DFT results

When a neutral missing Ga atom (next to 3 As and 1 Sb) in Ga3PAsSb [P3m1, #156] (24-atom supercell, referenced to the pure elements) is calculated with LDA (remark: doubtful: it includes the strain energy of another functional's geometry), the defect formation energy is 2.96 eV. We ran PET-MAD-S 1.6 (machine-learned potential) on a neutral interstitial F atom in indium aluminum arsenide InAl5As6 [P-3m1, #164] (36-atom supercell, referenced to the pure elements) and found that its defect formation energy is -2.80 eV. When a neutral Pd-on-Pt antisite in L11 PtPd [R-3m] (32-atom cell, Pd-rich) is calculated with PBEsol, the defect formation energy is 0.01 eV. We ran PBEsol on a neutral S vacancy in Cd3SSe2 [P-3m1] (24-atom cell, from the pure elements) and found that its defect formation energy is 2.03 eV. When a neutral missing I atom in Tl3Cl2I [P-6m2, #187] (24-atom supercell, referenced to the pure elements) is calculated with PBEsol, the defect formation energy is 3.00 eV. We ran LDA on a neutral missing Ta atom (site 2 of 2) in zirconium tantalum carbide ZrTa4C5 [C2/m, #12] (30-atom supercell, referenced to the pure elements) (remark: doubtful: it includes the strain energy of another functional's geometry) and found that its defect formation energy is 6.50 eV. We ran PBEsol on a neutral missing Si atom (site 2 of 4) in lanthanum titanium silicide LaTi3Si4 [Pm, #6] (32-atom supercell, referenced to the pure elements) (remark: doubtful: it includes the strain energy of another functional's geometry) and found that its defect formation energy is 0.78 eV. We ran PBEsol on neutral Sb on the Ga site in In2Ga2P3Sb [Cmm2, #35] (32-atom supercell, referenced to the pure elements) and found that its defect formation energy is 1.69 eV. When a neutral Al-on-In antisite (site 2 of 3) in In3AlN4 [Pm] (32-atom cell, from the pure elements) is calculated with PBEsol, the defect formation energy is -3.04 eV. We ran r2SCAN on the neutral N self-interstitial in NbMo2CN2 [P3m1, #156] (24-atom supercell, referenced to the pure elements) and found that its defect formation energy is 3.58 eV. When a neutral missing Si atom (site 2 of 8) in titanium platinum silicide TiPt7Si8 [Pm, #6] (32-atom supercell, referenced to the pure elements) is calculated with SevenNet-l3i5 (machine-learned potential), the defect formation energy is 0.80 eV. We ran PBEsol on neutral Co on the Fe site in MnFeCo3Ni3 intermetallic [R-3m, #166] (32-atom supercell, referenced to the pure elements) and found that its defect formation energy is 0.16 eV. We ran PET-MAD-S 1.6 (machine-learned potential) on neutral Ti on the Ru site in B2 TiRu (supercell of 32 atoms, under ruthenium-rich conditions) and found that its defect formation energy is 3.65 eV. When a neutral Nb vacancy in NbPO5 [P4/nmm] (28-atom cell, from the pure elements) is calculated with PBEsol, the defect formation energy is 18.58 eV. When a neutral Al vacancy (site 2 of 3) in GaAl5As6 [Pmm2] (24-atom cell, from the pure elements) is calculated with PBEsol, the defect formation energy is 3.76 eV. When neutral P on the Ga site (site 4 of 4) in In2Ga4PSb5 [Pm, #6] (24-atom supercell, referenced to the pure elements) is calculated with PBE, the defect formation energy is 1.60 eV.